First-principles data

(1-ethyl-1,4-cyclohexadiene)(ethylbenzene)ruthenium adsorbed on a full inhibitor layer of acetic acid (bound by AcOH + OH* → C2H3O2* + H2O; 0.7 per nm²) on methylated amorphous SiO2 (a model of SiOCH), with 2.8 Si-CH3 and 1.4 OH per nm² (1.45 nm² cell) was studied in rev-vdW-DF2//r2SCAN+rVV10 (remark: not checked against measurements; crowded by its periodic images; one patch of a glass that a learned potential made; the slab may have a lower form), where its molecular adsorption energy (negative if bound) equals -0.73 eV.

H2 adsorbed on a full inhibitor layer of butylphosphonic acid (bound by BuPO3H2 + OH* → PC4H10O3* + H2O; 5.4 per nm²) on amorphous Al2O3 with 7.2 OH per 100 Å² of surface (cell footprint 1.11 nm²) was studied in ωB97M-V//r2SCAN+rVV10 (remark: r2SCAN+rVV10 missed its lab check on layers' densities and losses; one patch of a glass that a learned potential made; the reference surface relaxed to a lower form; the slab has a lower form), where its molecular adsorption energy (negative if bound) equals -0.08 eV.

Within optB88-vdW//r2SCAN+rVV10, tetraisopropoxohafnium adsorbed on amorphous Ta2O5 with 4.7 OH per 100 Å² of surface (cell footprint 1.27 nm²) (remark: not checked against measurements; one patch of a glass that a learned potential made; the adsorbed molecule has a nearly broken bond; the slab has a lower form) is found to have a molecular adsorption energy (negative if bound) of -2.99 eV.

Within r2SCAN+rVV10, H2O adsorbed on a full inhibitor layer of butanal (bound by butanal → C4H7O* + ½ H2; 3.8 per nm²) on pristine Ru(0001) (cell footprint 1.57 nm²) (remark: this method missed its lab check on layers' densities and losses; includes a rearrangement of the surface) is found to have a molecular adsorption energy (negative if bound) of -0.57 eV.

MoO2Br2 adsorbed on native oxide of molybdenum, modeled as amorphous MoO3 with 4.1 OH per nm² (cell footprint 1.46 nm²) was studied in HSE06-D3(BJ)//r2SCAN+rVV10 (remark: not checked against measurements; one patch of a glass that a learned potential made), where its molecular adsorption energy (negative if bound) equals -0.84 eV.

Within optB88-vdW//r2SCAN+rVV10, tetrakis(dimethylamido)hafnium adsorbed on a full inhibitor layer of 1,3-diisopropylimidazol-2-ylidene (bound by IiPr → C9H15N2* + ½ H2; 1.3 per nm²), less one molecule per cell, on pristine W(110) (cell footprint 1.48 nm²) (remark: not checked against measurements; its electronic state is in doubt) is found to have a molecular adsorption energy (negative if bound) of -2.48 eV.

Within HSE06-D3(BJ)//r2SCAN+rVV10, butanethiol adsorbed on hydroxylated rutile SnO2(110), with 4.7 terminal OH and 4.7 bridging OH per nm² (1.29 nm² cell) (remark: not checked against measurements; sensitive to the slab's thickness) is found to have a molecular adsorption energy (negative if bound) of -0.71 eV.

Within ωB97M-V//r2SCAN+rVV10, MoO2Cl2 adsorbed on a full inhibitor layer of acetic acid (bound by AcOH + OH* → C2H3O2* + H2O; 3.4 per nm²), less one molecule per cell, on amorphous WO3 with 4.1 OH per nm² (a model of tungsten's native oxide) (1.46 nm² cell) (remark: not checked against measurements; one patch of a glass that a learned potential made) is found to have a molecular adsorption energy (negative if bound) of -0.85 eV.